First-principles data

rev-vdW-DF2 predicts that H2* dissociation to 2 H* on N(CH3)2/Mo(110) at a coverage of 4.5 N(CH3)2/nm² (1.12 nm² cell) (remark: this method missed its lab check on clean surfaces' barriers; the layer rearranges into a higher form than its reference, and a lower one may exist; any barrier to entering the layer is left out; no saddle, as the path falls straight to the products) has an apparent activation energy along the proposed path, relative to the reactant in the gas phase of -0.02 eV.